AgCu2SbTe4 (I-42m), As substitutional on Te (AsTe), 1 of 20 replaced by GAM => DOS within ~0.4 eV of EF 0.442 states/eV per atom
ScAuZnAl, (110) film, about 9 Å thick, with Li for the outermost Zn by HISS+SOC => DOS within ~0.2 eV of EF 0.401 states/eV per atom
CaCoCuGe2 (I-4m2) by GGA-PBEsol => DOS within ~0.4 eV of EF 0.684 states/eV per atom, spin polarization near EF -11.62 %, highest spin moment of any atom 0.424 μB
monoclinic sodium antimony disulfide (C2/c), (001) slab, film 8.5 angstroms in thickness by PBEsol+D3 => CBM depth below vacuum 3.89 eV
SrMn2F6 (P-31m), (10-11) surface, 14.0 Å film by HSE => calculated band-gap energy 4.46 eV
Zr2Pt2AlBi (Fdd2), Ag substitutional on Pt (AgPt), 1 of 8 replaced by r²SCAN => length of lattice vector a 9.023 Å, b-axis length 9.028 Å, lattice parameter c 12.73 Å, doped-site bond distance d_avg, averaged over the 8 nearest neighbours 2.798 Å, ΔV/V (per-atom volumes) 0.749 %
K3TiTa2O9 (P-3m1), neutral interstitial O (O_i), 30-atom simulation cell by r²SCAN => max. displacement of host atoms 0.528 Å
Pd9Sn2Bi (P4/mmm), Pb substitutional on Sn (PbSn), 1 of 4 replaced by HSE => substitution energy E_sub 0.79 eV
HgAsP (P3m1), (11-20) surface, 7.0 Å film by GGA-PBEsol => CBM depth below vacuum 4.49 eV
Pt3Au2 (C2/m) by SOGGA => DOS within ~0.4 eV of EF 0.963 states/eV per atom
NbW2MoS8 (Imm2), Sb substitutional on W (SbW), 1 of 4 replaced by GFN1-xTB (tight binding) (remark: doubtful: it relaxed to a cell whose proportions differ from the given one's by over 8%) => DOS within ~0.4 eV of EF 0.561 states/eV per atom
CdHg5Te6 (P31m) by GGA-PBEsol => GH 13.56 GPa, Young's modulus (Voigt–Reuss–Hill average) 36.69 GPa, highest Γ-point phonon frequency of the simulation cell 147.9 cm⁻¹, ΔE_mix vs. P63mc CdTe and P63mc HgTe 2.055 meV/atom, Poisson's ratio νH in the Hill approximation 0.352, aggregate compressional wave velocity VP 2.812 km s⁻¹
Ta2Ru3Pd3 (Pmmm), In substitutional on Pd (InPd) (next to 2 Pd, 6 Ru and 4 Ta), 1 of 12 replaced by MACE-MPA-0 (machine-learned potential) => substitution energy E_sub 0.76 eV
Mn3CoSe4 (P-43m) by WC (remark: not the ground state) => DOS within ~0.4 eV of EF 0.897 states/eV per atom, spin polarization near EF 3.07 %, highest spin moment of any atom 3.741 μB, magnetocrystalline anisotropy energy E_MCA (positive favors an easy axis) 0.000 meV/atom, MAE per unit volume (positive for easy-axis anisotropy) 0.000 MJ/m³, M_orb for the most magnetic atomic species 0.017 μB
NiCu2Zn3 (P-3m1), (10-10) slab, film 10.6 angstroms in thickness by r2SCAN+rVV10 => surface energy per unit area 1.90 J/m²
Ta3Nb5 (P4/mmm), (110) slab, film 11.6 angstroms in thickness by GGA-PBEsol => calculated band-gap energy 0.00 eV